crystal & space group & case & functional & remark & result & experimental value \\
\hline
α-LiAlO₂ & No. 166 & +1.5% biaxial strain in (0001), no Poisson relaxation & r²SCAN+D3(BJ) & - & electron band mass 0.50 m_e & - \\
Zr₃CN & No. 148 & ε_[0001] = +0.8%, uniaxial & PBE & - & average DOS within approximately ±0.2 eV of the Fermi level 0.722 states/eV per atom & - \\
Cr₃Mn₃Bi₂ & No. 187 & - & PBE & - & average DOS within approximately ±0.2 eV of the Fermi level 0.888 states/eV per atom; spin polarization near the Fermi level 19.68 %; largest local spin magnetic moment μ_spin 2.247 μ_B & - \\
Al₄PAs₃ & No. 156 & - & SevenNet-0 (machine-learned potential) & - & bulk modulus 74 GPa & - \\
Ba₃Cd₂Sb₄ & No. 12 & ε_[010] = -1%, uniaxial & PET-OMat-S (machine-learned potential) & - & energy difference ΔE with respect to the unstrained lattice 0.391 meV per atom; σ_uniaxial (tensile > 0) -0.332 GPa & - \\
GaAlP₂ & No. 160 & - & PBEsol & - & E_f -0.49 eV/atom & - \\
Zn₃In₂Si₃N₈ & No. 6 & - & PET-OMAD-S (machine-learned potential) & - & bulk modulus 167 GPa & - \\
Li₃Al₂ & No. 166 & (0001) plane strained biaxially by +2% & PBEsol & - & average DOS within approximately ±0.2 eV of the Fermi level 0.203 states/eV per atom; energy difference ΔE with respect to the unstrained lattice 5.010 meV per atom; ⟨σ∥⟩ (tension positive) 2.382 GPa & - \\
CrVS₄ & No. 10 & (001) plane strained biaxially by +2% & PBE+D3(BJ) & - & total magnetic moment per atom 0.30 Bohr magnetons per atom & - \\
zinc-blende GaSb & F-43m & - & PBEsol & - & bulk modulus 52 GPa & bulk modulus = 56.5 GPa \\
Li₂Au₃H₆ & No. 12 & - & optB88-vdW & without LO-TO splitting & highest Γ-point phonon frequency 2124 cm^-1 & - \\
Cd₅PbSe₆ & No. 164 & using the Cd₅HgSe₆ cell parameters & PBEsol & - & average distance from each atom to its closest neighbor 2.795 angstrom; mean Pb-site bond distance (CN = 6) 2.967 angstrom & - \\
Te₃MoO₁₂ & No. 83 & - & PBEsol & - & electron band mass 0.69 m_e & - \\
Ru₅Si₃ & No. 55 & - & TPSS & doubtful: the average over energy may be far from the value at the Fermi level itself, and can even change the other way & average DOS within approximately ±0.4 eV of the Fermi level 0.700 states/eV per atom & - \\
CdZnSe₂ & No. 160 & - & PBE+D4 & - & E_f -0.59 eV/atom & - \\
Sn₂Ge₃Se₅ & No. 12 & - & PET-OMAD-S (machine-learned potential) & - & cell volume per atom 23.4 Å³/atom & - \\
Re₃B & No. 63 & - & SCAN & doubtful: it includes the strain energy of another functional's geometry & E_f -0.17 eV/atom & - \\
Sn₅Ge₂Si₃ & No. 160 & +3% strain along the [0001] axis, no transverse cell relaxation & GFN1-xTB (tight binding) & - & energy difference ΔE with respect to the unstrained lattice 7.719 meV per atom; σ_uniaxial (tensile > 0) 2.979 GPa & - \\
SnSe & No. 186 & - & r²SCAN+rVV10 & - & structural energy difference relative to the Pnma form 209.1 meV per atom & - \\
klockmannite CuSe & P63/mmc & +2.4% uniaxial strain along [0001], other dimensions held & PET-OMat-S (machine-learned potential) & - & energy difference ΔE with respect to the unstrained lattice 4.103 meV per atom; σ_uniaxial (tensile > 0) 2.632 GPa & - \\
inverse spinel MgGa₂O₄ & No. 74 & - & MACE-MPA-0+D3(BJ) (machine-learned potential) & - & cell volume per atom 10.3 Å³/atom & - \\
Mg₆AlSn & No. 187 & - & rev-vdW-DF2 & - & average DOS within approximately ±0.2 eV of the Fermi level 0.375 states/eV per atom & - \\
Sc₂InAl₃N₆ & No. 12 & - & LAK & - & direction-averaged hole mass mh (harmonic mean) 0.494 m_e & - \\
In₃Ga₄P₇ & No. 160 & (0001) plane strained biaxially by -1.5% & PBEsol & - & energy difference ΔE with respect to the unstrained lattice 5.321 meV per atom; ⟨σ∥⟩ (tension positive) -2.519 GPa & - \\